Task: estimate the r2SCAN meta-GGA result for an O atom (neighbours Ga at 1.86 Å (which has 4 O), Zn at 2.06 Å (3 O), Zn at 2.09 Å (4 O), In at 2.20 Å (4 O); 6.91 Å from the defect) at an O vacancy (charge +1; the missing O was bonded to 1 In, 1 Ga and 2 Zn; nearest metals Ga at 2.0 Å, In at 2.1 Å, Zn at 2.7 Å, Zn at 2.8 Å and In at 3.3 Å) in low-density non-crystalline InGaZnO4 (mass density 4.75 g/cm³) (remark: not checked against measurements; a learned potential made the glass; this form is never the stable one in HSE06).
Answer: ¹⁷O isotropic hfcc -69.7 MHz, principal value of A(¹⁷O) with the smallest magnitude -60.2 MHz, principal ¹⁷O hyperfine coupling constant of intermediate magnitude -60.3 MHz and largest-magnitude principal value of the ¹⁷O hyperfine tensor -88.4 MHz

Q: What does HSE06 on r2SCAN geometries give for an O atom (neighbours Ga at 1.84 Å (which has 4 O), Ga at 1.92 Å (5 O), In at 2.15 Å (4 O); 5.39 Å from the defect) at an O vacancy holding one H (charge 0; as H on metal; the missing O was bonded to 3 Ga and 1 Zn; nearest metals Ga at 1.7 Å, Ga at 1.9 Å, Ga at 2.5 Å, Zn at 2.7 Å and Ga at 3.6 Å) in amorphous indium gallium zinc oxide with an atomic ratio of In:Ga:Zn = 1:4:1 (remark: not checked against measurements; a learned potential made the glass; it may ionize in a larger cell; this form is never the stable one in HSE06)?
A: The ¹⁷O isotropic hfcc is -92.0 MHz, the principal value of A(¹⁷O) with the smallest magnitude is -75.0 MHz, the principal ¹⁷O hyperfine coupling constant of intermediate magnitude is -75.0 MHz and the largest-magnitude principal value of the ¹⁷O hyperfine tensor is -126 MHz.